First-principles data

Formula & Symmetry & System & Functional & Remark & Result \\
\hline
SrTe2 & I4/mcm & neutral Li interstitial, 48-atom cell, Te-rich & GGA-PBEsol & - & ΔE$_f$ -0.42 eV \\
BaSc$_2$Pt$_2$ & I4/mmm, no. 139 & Zr atom occupying a Sc lattice site, 1 out of 10 & r²SCAN & doubtful: the average over energy may be far from the value at the Fermi level itself, and can even change the other way & N(E) within ~0.4 eV of E$_F$ 0.812 states/eV per atom \\
(110)-oriented Ti$_3$AuAl$_2$ surface & P4/mmm, no. 123 & 4.0 Å thick film & r²SCAN & - & N(E) within ~0.2 eV of E$_F$ 1.643 states/eV per atom \\
(11$\bar{2}$0)-oriented AlB$_3$N$_4$ surface & R3m, no. 160 & 4.0 Å thick film & GGA-PBEsol & - & ionization potential (IP) 5.32 eV \\
In$_5$Ga$_3$Te$_8$ & I4/mmm, no. 139 & neutral H at an interstitial site, 32-atom simulation cell, with respect to the elemental phases & GGA-PBEsol & - & ΔE$_f$ 0.49 eV \\
2H-NbS$_2$ & P6$_3$/mmc, no. 194 & P atom occupying a S lattice site, 25% P substitution & LDA & - & N(E) within ~0.4 eV of E$_F$ 0.455 states/eV per atom \\
Ta$_2$AgF$_{12}$ & P$\bar{1}$, no. 2 & - & r2SCAN+D3(BJ) & - & N(E) within ~0.4 eV of E$_F$ 0.202 states/eV per atom \\
PtFe$_5$ & P$\bar{1}$, no. 2 & - & HSE12s & doubtful: the cell isn't fully relaxed & calculated band gap E$_g$ 0.00 eV \\
MoTe$_2$ & - & vanadium atom occupying a Mo lattice site in a sheet, 1 out of 12 & r²SCAN & - & unit-cell edge length a 3.562 Å; height difference Δz between the highest and lowest atoms 3.592 Å; mean distance between the dopant and its 6 nearest neighbours 2.686 Å; ΔA$_{atom}$/A$_{atom}$ -0.011 % \\
Mg$_2$Sc$_3$Ni$_2$ & - & (110) thin film, film thickness ~11 Å, plane indexed on the ordered lattice, Li replacing the outermost Mg atoms & GGA-PBEsol & - & N(E) within ~0.2 eV of E$_F$ 0.962 states/eV per atom; spin polarization near the Fermi level 10.89 %; highest spin magnetic moment among all atomic sites 0.263 Bohr magnetons \\
(110)-oriented TaTcIrAl surface & F$\bar{4}$3m, no. 216 & 8.7 Å thick film & r²SCAN & - & work function φ 4.69 eV \\
(010)-oriented Nb$_5$Al surface & Cmmm, no. 65 & 20.4 Å thick film & HSEsol & - & work function φ 4.97 eV \\
Zn2SnSiAs4 & I-42m & (100) surface, 11.4 Å film & GGA-PBEsol & - & specific surface energy 0.81 J/m² \\
In2SeS & P1 & - & r2SCAN+D3(BJ) & - & D$_{calc}$ 5.570 g/cm³; ⟨d$_{NN}$⟩ 2.591 Å; average distance between Se and its 3 nearest neighbours 2.673 Å; average distance between S and its 3 nearest neighbours 2.571 Å \\
ZrTaO4 & P21/c & - & GGA-PBEsol & - & cell volume per atom 12.2 Å3/atom \\
Ti$_2$Al & P$\bar{6}$2m, no. 189 & neutral Ti-on-Al antisite defect, 36-atom supercell, Al-rich conditions & SevenNet-l3i5 (machine-learned potential) & - & ΔE$_f$ 0.56 eV \\